First-principles data

Task: estimate the MACE-MPA-0 (machine-learned potential) result for Ru3Rh [P-6m2].
Answer: stiffness matrix element C44 164.3 GPa and isotropic Poisson ratio (VRH) 0.261

Task: estimate the PET-OMat-S (machine-learned potential) result for Cu<sub>4</sub>TiTe<sub>4</sub> [I-42m].
Answer: stiffness matrix element C44 28.35 GPa, isotropic Poisson ratio (VRH) 0.298, aggregate compressional wave velocity V<sub>P</sub> 3.693 km s⁻¹, transverse sound velocity v<sub>t</sub> of the polycrystalline aggregate 1.982 km s⁻¹ and θ<sub>D</sub> from elastic constants 227.9 K